LiZrRuAs [F-43m]
functional: GGA-PBEsol
hole mass (harmonic mean over directions): 0.639 m_e
shear modulus (Hill average): 64.80 GPa
Young's modulus (Hill average): 170.4 GPa
elastic constant C11: 208.9 GPa
elastic constant C12: 125.9 GPa

Mg2SrO3 [P-3m1]
functional: GGA-PBEsol
hole mass (harmonic mean over directions): 0.800 m_e
shear modulus (Hill average): 76.22 GPa
Young's modulus (Hill average): 190.3 GPa
elastic constant C11: 212.3 GPa
elastic constant C12: 85.75 GPa

Al2Ga2N3P [Cm]
functional: SCAN+rVV10
hole mass (harmonic mean over directions): 0.363 m_e

Cs2Pb2I5Br [Amm2]
functional: r2SCAN meta-GGA
hole mass (harmonic mean over directions): 0.234 m_e
highest zone-centre vibration of the computed cell: 124.6 cm⁻¹

BaAsO3 [Fm-3m]
functional: vdW-DF2
remark: doubtful: the gap is so narrow that the bands may be inverted
hole mass (harmonic mean over directions): 0.727 m_e

silver thiophosphate (Ag3PS4) [I-42m]
functional: TM
remark: doubtful
hole mass (harmonic mean over directions): 0.746 m_e

CdGa4Sb4S [R3m]
functional: r2SCAN meta-GGA
hole mass (harmonic mean over directions): 0.078 m_e

Ba4N2HI [R-3m]
functional: DFT-LDA
remark: doubtful
hole mass (harmonic mean over directions): 1.326 m_e

KSnS3 [P-1]
functional: r2SCAN+D3(BJ)-ATM
hole mass (harmonic mean over directions): 1.593 m_e

BeCd3Te2Se2 [Cmm2]
functional: MS2
remark: doubtful
hole mass (harmonic mean over directions): 0.573 m_e

AgAlSeTe [Cc]
functional: r2SCAN meta-GGA
hole mass (harmonic mean over directions): 0.360 m_e

Mg4ZnSSe4 [R3m]
functional: SCAN+rVV10
hole mass (harmonic mean over directions): 0.506 m_e

Ba2Ca2SbTe2Cl [I4/mmm]
functional: GGA-PBEsol
hole mass (harmonic mean over directions): 0.304 m_e
shear modulus (Hill average): 18.20 GPa
Young's modulus (Hill average): 45.48 GPa
elastic constant C11: 81.82 GPa
elastic constant C12: 11.41 GPa
elastic constant C13: 8.92 GPa

BiSeI [C2/m]
functional: r2SCAN+D4
hole mass (harmonic mean over directions): 0.770 m_e

CaMgRb2I6 [Pm]
functional: DFT-LDA
remark: doubtful
hole mass (harmonic mean over directions): 1.198 m_e

KLi2SbSe3S [Cm]
functional: r2SCAN meta-GGA
hole mass (harmonic mean over directions): 1.301 m_e
highest zone-centre vibration of the computed cell: 366.7 cm⁻¹
energy of mixing from KLi2SbSe4 and KLi2SbS4 in the I-42m structure: 2.286 meV/atom